DFT results

r2SCAN predicts that CaCo2PtSi2 (space group Imma, no. 74) has a (ρλ)_max (worst transport axis) of 51.3 ×10⁻¹⁶ Ω m².
r2SCAN predicts that V5Ru6Zn (space group Immm, no. 71) has a (ρλ)_max (worst transport axis) of 14.7 ×10⁻¹⁶ Ω m² and a transport spin polarisation of 27 %.
r2SCAN predicts that La9In3N2 (space group P-3m1) has a (ρλ)_max (worst transport axis) of 30.9 ×10⁻¹⁶ Ω m² and a transport spin polarisation of -9 %.
r2SCAN gives Mg8Pt (space group I4/mmm, no. 139) a (ρλ)_max (worst transport axis) of 15.1 ×10⁻¹⁶ Ω m².
r2SCAN gives Y2RhSi2 (space group C2/m, no. 12) a (ρλ)_max (worst transport axis) of 43.9 ×10⁻¹⁶ Ω m² and a transport spin polarisation of 38 %.
r2SCAN predicts that LaNi2SnN (space group Cmcm, no. 63) has a (ρλ)_max (worst transport axis) of 37.1 ×10⁻¹⁶ Ω m².
r2SCAN predicts that SrPd4Al8 (space group I4/mmm, no. 139) has a (ρλ)_max (worst transport axis) of 23.4 ×10⁻¹⁶ Ω m².
r2SCAN predicts that BaMg3In2 (space group C2/m, no. 12) has a (ρλ)_max (worst transport axis) of 32.6 ×10⁻¹⁶ Ω m².
r2SCAN gives Y2Zn3In (space group Fmmm, no. 69) a (ρλ)_max (worst transport axis) of 19.6 ×10⁻¹⁶ Ω m².
r2SCAN gives Yb3Zn11 (space group Immm, no. 71) a (ρλ)_max (worst transport axis) of 18.7 ×10⁻¹⁶ Ω m².
r2SCAN+rVV10 predicts that Sn6P2Se3S (space group C2/m, no. 12) has a (ρλ)_max (worst transport axis) of 25.5 ×10⁻¹⁶ Ω m².
r2SCAN gives Hf3V2Al6 (space group Pmmn, no. 59) a (ρλ)_max (worst transport axis) of 50.6 ×10⁻¹⁶ Ω m².
r2SCAN+rVV10 predicts that Y6Sb2PTe3 (space group C2/m, no. 12) has a (ρλ)_max (worst transport axis) of 52.9 ×10⁻¹⁶ Ω m².
r2SCAN predicts that Pd6Au5Sn (space group Immm) has a (ρλ)_max (worst transport axis) of 16.0 ×10⁻¹⁶ Ω m².
r2SCAN predicts that Mg6Ir5Zn (space group Cmmm, no. 65) has a (ρλ)_max (worst transport axis) of 17.2 ×10⁻¹⁶ Ω m².
r2SCAN predicts that CaPd4CuGa2 (space group R-3m, no. 166) has a (ρλ)_max (worst transport axis) of 17.3 ×10⁻¹⁶ Ω m².